{"formula": "LuRhPtSnSi", "sg": "P4/nmm", "xc": "r²SCAN", "D_calc [g/cm³]": 11.25, "cohesive energy E_c [eV atom⁻¹]": 5.67, "density of states at the Fermi level [per eV per atom]": 0.35}
{"formula": "Tl2AgAsSe4", "sg": "I-42m", "xc": "r2SCAN+rVV10", "D_calc [g/cm³]": 7.06, "energy relative to competing phases [meV atom⁻¹]": 17, "cohesive energy E_c [eV atom⁻¹]": 2.97}
{"formula": "Co7PdN2", "sg": "P4/mmm", "xc": "r²SCAN", "D_calc [g/cm³]": 8.67, "energy relative to competing phases [meV atom⁻¹]": 43, "cohesive energy E_c [eV atom⁻¹]": 4.64, "density of states at the Fermi level [per eV per atom]": 0.54}
{"formula": "elpasolite Cs2NaYBr6", "xc": "r2SCAN+rVV10", "D_calc [g/cm³]": 4.04, "energy relative to competing phases [meV atom⁻¹]": -15, "cohesive energy E_c [eV atom⁻¹]": 3.69, "experiment": "Cs2NaYBr6 (Fm-3m): density 3.9 g/cm³ (Ce-doped)"}
{"formula": "Cd3(AsO4)2", "sg": "C2", "xc": "r²SCAN", "D_calc [g/cm³]": 5.55, "energy relative to competing phases [meV atom⁻¹]": 28, "cohesive energy E_c [eV atom⁻¹]": 3.84}
{"formula": "LiAg3ZnAl", "sg": "I4/mmm", "xc": "r²SCAN", "D_calc [g/cm³]": 7.54, "energy relative to competing phases [meV atom⁻¹]": 0, "cohesive energy E_c [eV atom⁻¹]": 2.70, "density of states at the Fermi level [per eV per atom]": 0.25}
{"formula": "Os4PbB4", "sg": "P42/n", "xc": "GGA-PBE", "D_calc [g/cm³]": 14.36, "cohesive energy E_c [eV atom⁻¹]": 6.77, "density of states at the Fermi level [per eV per atom]": 0.49}
{"formula": "NaLi2Cd3P3", "sg": "I-4m2", "xc": "r²SCAN", "D_calc [g/cm³]": 4.36, "cohesive energy E_c [eV atom⁻¹]": 2.47}
{"formula": "RuP4", "sg": "P-1", "xc": "r2SCAN+rVV10", "D_calc [g/cm³]": 4.79, "energy relative to competing phases [meV atom⁻¹]": 7, "cohesive energy E_c [eV atom⁻¹]": 4.71, "experiment": "RuP4 (r (CdP4 type), P21/c): density 4.86 g/cm³ (298 K, X-ray density)"}
{"formula": "epsilon-Bi2O3", "sg": "Pccn", "xc": "r²SCAN", "D_calc [g/cm³]": 8.51, "energy relative to competing phases [meV atom⁻¹]": -48, "cohesive energy E_c [eV atom⁻¹]": 3.90, "experiment": "Bi2O3 (monoclinic, P21/c): cohesive energy 3.573 eV per atom (0 K); Bi2O3 (α (bismite), P21/c): density 9.371 g/cm³ (X-ray)"}
{"formula": "RbSrCl3", "sg": "Pnma", "xc": "r2SCAN+rVV10", "D_calc [g/cm³]": 3.09, "energy relative to competing phases [meV atom⁻¹]": 15, "cohesive energy E_c [eV atom⁻¹]": 4.02}
{"formula": "AgInF4", "sg": "I-4m2", "xc": "GGA-PBE", "D_calc [g/cm³]": 4.32, "energy relative to competing phases [meV atom⁻¹]": 7, "cohesive energy E_c [eV atom⁻¹]": 3.56}